Computed values

Compound  Space group  Method  Result
ZrPdAu  Fdd2  r2SCAN+rVV10  theoretical density 12.27 g cm⁻³; E_coh per atom 5.37 eV/atom; density of states at the Fermi energy 0.639 per eV per atom
Li3Ba4AlP2  R3m, rhombohedral  BEEF-vdW  cell volume per atom 32.4 Å3/atom